r2SCAN gives Na3TeF [Pm-3m] ((001)-plane biaxial strain: -2.4%, cell clamped out of plane) a computed minimum direct band gap of 3.468 eV.
GW (G₀W₀@HSE06) predicts that CsKH2S2 [Pm] ((100)-plane biaxial strain: +2%, cell clamped out of plane) has a computed minimum direct band gap of 5.704 eV.
DD-r2SCANH predicts that Ca2Ga2S5 [P-3m1] has a computed minimum direct band gap of 2.425 eV.
sX-LDA gives CdLuAsS [R3m] (cell parameters taken from CdInAsS) a computed minimum direct band gap of 1.897 eV.
HSE06 predicts that Al2SSe2 [Cc] (-2% (010) biaxial strain) has a computed minimum direct band gap of 3.654 eV.
GW (G₀W₀@HSE06) predicts that ScInGa2N4 [I-4] has a computed minimum direct band gap of 3.323 eV.
HSE06 gives RbAg2AuS2 [C2/m] a computed minimum direct band gap of 2.980 eV.
r2SCAN gives Sr6SnSiNF [F-43m] a computed minimum direct band gap of 0.217 eV.
evGW0@r2SCAN predicts that RbTaF6 [Fm-3m] (+3% uniaxial strain along [111], other dimensions held) has a computed minimum direct band gap of 11.94 eV.
PBEsol+D3 predicts that LiLaS2 [R-3m] has a computed minimum direct band gap of 2.435 eV.
GW (G₀W₀@r2SCAN) gives Cu2ZnSnS4 [I-4] a computed minimum direct band gap of 0.853 eV.
HSE06 gives ordered Cs0.5Rb0.5Au [P4/mmm] a computed minimum direct band gap of 1.767 eV.
LDA predicts that ordered ZnS0.8Se0.2 [Imm2] has a computed minimum direct band gap of 1.577 eV.
rSCAN gives zincblende MgSe (+3% (110) biaxial strain) a computed minimum direct band gap of 2.904 eV. In experiments on unstrained MgSe (zincblende, F-43m), the band gap is 4.0 eV.
r2SCAN+D3(BJ)-ATM gives In3Al4As7 [R3m] a computed minimum direct band gap of 1.250 eV.
SG4 predicts that AlB3N4 [P-4m2] (+2.4% (001) biaxial strain) has a computed minimum direct band gap of 3.024 eV.